crystal & system & functional & remark & core-level Mo 3d5/2 binding energy (from the Fermi level, calibrated to one measured line) [eV] & core-level Mo 3d5/2 binding-energy shift (relative to the substrate's own line) [eV] \\
\hline
O(2×1)/Mo(110) with threefold-hollow adsorption at θ_O = 0.5 & surface Mo atom (bonded to 2 O and 10 Mo, and to N of the adsorbate; 1.1 Å below the adsorbate-free surface's top heavy atom) beside intact adsorbed Hf(NMe2)4, θ = 0.89 nm⁻² & RPBE ΔSCF on r²SCAN+rVV10 geometries & its lab check passed, but had no case like this; partly dissociated, with a bond stretched by over 18%; at best metastable, as a reacted form is lower & 228.32 & 0.42 \\